Formula; Symmetry; Theory; Magnetization M [μB per atom]
wurtzite InSb; P63mc; HSEsol; 0.00